Simulation summary

compound  system  method  partial charge on Ce from IAO population analysis [e]  mean intrinsic atomic orbital charge per catecholate ligand [e]  net charge of the inner-sphere water molecule in the intrinsic atomic orbital basis [e]  hydroxide ligand IAO charge [e]  maximum hydrogen IAO charge [e]  unpaired spin population on the Ce atom
[Ce(C6H4O2)2(OH)(H2O)]²⁻(aq)  roughly trigonal prismatic, doublet, ligand bound by 4 phenolic O; ligand, in any protonation state: catecholate  ωB97M-V/SMD//B3LYP-D4 with no outer waters  1.33  -1.37  0.01  -0.60  0.409  1.01